DFT results

compound & space group & method & volume per atom [Å³ per atom] \\
\hline
SrZn2O3 & Immm & rigid-ion Morse (force field) & 12.1 \\
InLu$_{5}$ & P4/mmm & HSE06 & 29.0 \\